Simulation summary

At the r2SCAN meta-GGA level, the gallium–hydrogen complex (Ga(Al)–H(i)) in α-alumina [R-3c] (charge +1, C1 symmetry, atom: the defect's H, with 1 O as neighbours) shows a highest local vibrational mode (LVM) frequency with only this atom allowed to move of 3099 cm-1, a ν̃_E (intermediate-stiffness axis, all other atoms fixed) of 1242 cm-1 and a lowest principal Einstein frequency of the atom with the rest of the lattice held fixed of 805 cm-1.

At the r2SCAN meta-GGA level, the aluminum–lithium complex (Al(Si)–Li(i)) in low quartz (silica) (charge 0, C2 symmetry, atom: the defect's Al, with 4 O and 1 Li as neighbours) shows a highest local vibrational mode (LVM) frequency with only this atom allowed to move of 628 cm-1, a ν̃_E (intermediate-stiffness axis, all other atoms fixed) of 580 cm-1 and a lowest principal Einstein frequency of the atom with the rest of the lattice held fixed of 469 cm-1.

According to r2SCAN meta-GGA, interstitial N in β-Si3N4 [P63/m] (charge +1, C1 symmetry, atom: the defect's N, with 1 N and 2 Si as neighbours) (remark: the structure may be metastable in r2SCAN) has a highest local vibrational mode (LVM) frequency with only this atom allowed to move of 1219 cm-1, a ν̃_E (intermediate-stiffness axis, all other atoms fixed) of 673 cm-1 and a lowest principal Einstein frequency of the atom with the rest of the lattice held fixed of 387 cm-1.

At the r2SCAN meta-GGA level, interstitial H in 4H-SiC [P63mc] (4H polytype, charge -1, C3v symmetry, atom: the defect's H, with 4 Si and 3 C as neighbours) shows a highest local vibrational mode (LVM) frequency with only this atom allowed to move of 1462 cm-1, a ν̃_E (intermediate-stiffness axis, all other atoms fixed) of 1434 cm-1 and a lowest principal Einstein frequency of the atom with the rest of the lattice held fixed of 1425 cm-1.

At the r2SCAN meta-GGA level, the hydrogen–oxygen complex (H(i)–O(i)) in monoclinic hafnium oxide (charge +1, at a 3-fold site of O, C1 symmetry, atom: the defect's H, with 1 O and 1 Hf as neighbours) shows a highest local vibrational mode (LVM) frequency with only this atom allowed to move of 3428 cm-1, a ν̃_E (intermediate-stiffness axis, all other atoms fixed) of 874 cm-1 and a lowest principal Einstein frequency of the atom with the rest of the lattice held fixed of 801 cm-1.

At the r2SCAN meta-GGA level, the aluminum–nitrogen complex (Al(Ga)–N(i)) in wurtzite gallium nitride (charge -1, C1 symmetry, atom: the defect's Al, with 5 N as neighbours) shows a highest local vibrational mode (LVM) frequency with only this atom allowed to move of 520 cm-1, a ν̃_E (intermediate-stiffness axis, all other atoms fixed) of 448 cm-1 and a lowest principal Einstein frequency of the atom with the rest of the lattice held fixed of 423 cm-1.

According to r2SCAN meta-GGA, the boron–hydrogen complex (B(Si)–H(i)) in diamond cubic silicon [Fd-3m] (charge 0, C3v symmetry, atom: the defect's B, with 1 H and 3 Si as neighbours) has a highest local vibrational mode (LVM) frequency with only this atom allowed to move of 597 cm-1, a ν̃_E (intermediate-stiffness axis, all other atoms fixed) of 592 cm-1 and a lowest principal Einstein frequency of the atom with the rest of the lattice held fixed of 535 cm-1.

According to r2SCAN meta-GGA, C on O's site next to interstitial H in HfZrO4 [Pc] (polar orthorhombic phase, Hf and Zr in alternate (001) planes, charge +1, at a 3-fold site of O, C1 symmetry, atom: the defect's H, with 1 C and 1 Hf as neighbours) (remark: the structure may be metastable in r2SCAN) has a highest local vibrational mode (LVM) frequency with only this atom allowed to move of 2946 cm-1, a ν̃_E (intermediate-stiffness axis, all other atoms fixed) of 1192 cm-1 and a lowest principal Einstein frequency of the atom with the rest of the lattice held fixed of 828 cm-1.

According to r2SCAN meta-GGA, the fluorine–hydrogen complex (F(i)–H(i)) in diamond-cubic germanium (at the measured lattice, charge 0, C3v symmetry, atom: the defect's F, with 1 Ge as neighbours) (remark: the structure may be metastable in r2SCAN) has a highest local vibrational mode (LVM) frequency with only this atom allowed to move of 417 cm-1, a ν̃_E (intermediate-stiffness axis, all other atoms fixed) of 240 cm-1 and a lowest principal Einstein frequency of the atom with the rest of the lattice held fixed of 239 cm-1.

According to PBEsol at r2SCAN's lattice, a nitrogen-on-oxygen substitution (NO) in monoclinic IGZO (InGaZnO4) [P2/m] (Ga and Zn ordered in rows, charge 0, Cs symmetry, atom: the defect's N, with 2 Ga and 1 Zn as neighbours) has a highest local vibrational mode (LVM) frequency with only this atom allowed to move of 624 cm-1.

According to r2SCAN meta-GGA, the carbon–carbon complex (CN–CN) in orthorhombic disilicon dinitride oxide (Si2N2O) [Cmc21] (charge 0, C1 symmetry, atom: the other of the defect's two C, with 3 Si as neighbours) has a highest local vibrational mode (LVM) frequency with only this atom allowed to move of 902 cm-1, a ν̃_E (intermediate-stiffness axis, all other atoms fixed) of 893 cm-1 and a lowest principal Einstein frequency of the atom with the rest of the lattice held fixed of 433 cm-1.

At the r2SCAN meta-GGA level, Hf on Y's site next to N on O's site in cubic Y2O3 [Ia-3] (charge +1, C1 symmetry, atom: the defect's N, with 1 Hf, 3 Y and 2 O as neighbours) shows a highest local vibrational mode (LVM) frequency with only this atom allowed to move of 565 cm-1, a ν̃_E (intermediate-stiffness axis, all other atoms fixed) of 355 cm-1 and a lowest principal Einstein frequency of the atom with the rest of the lattice held fixed of 347 cm-1.

According to r2SCAN meta-GGA, the carbon–carbon complex (CO–CO) in monoclinic zirconia (charge -2, at a 4-fold site of O and a 3-fold site of O, C1 symmetry, atom: one of the defect's two C, with 1 C and 4 Zr as neighbours) has a highest local vibrational mode (LVM) frequency with only this atom allowed to move of 772 cm-1, a ν̃_E (intermediate-stiffness axis, all other atoms fixed) of 727 cm-1 and a lowest principal Einstein frequency of the atom with the rest of the lattice held fixed of 541 cm-1.

At the r2SCAN meta-GGA level, P on Si's site next to a vacancy of Hf in HfSiO4 [I41/amd] (charge -1, C1 symmetry, atom: the defect's O, with 1 O and 1 Si as neighbours) (remark: further local modes may be missing) shows a highest local vibrational mode (LVM) frequency with only this atom allowed to move of 728 cm-1, a ν̃_E (intermediate-stiffness axis, all other atoms fixed) of 539 cm-1 and a lowest principal Einstein frequency of the atom with the rest of the lattice held fixed of 306 cm-1.

At the r2SCAN meta-GGA level, an oxygen self-interstitial (O(i)) in bixbyite indium oxide (charge +1, C1 symmetry, atom: the defect's O, with 1 O and 2 In as neighbours) shows a highest local vibrational mode (LVM) frequency with only this atom allowed to move of 758 cm-1, a ν̃_E (intermediate-stiffness axis, all other atoms fixed) of 420 cm-1 and a lowest principal Einstein frequency of the atom with the rest of the lattice held fixed of 202 cm-1.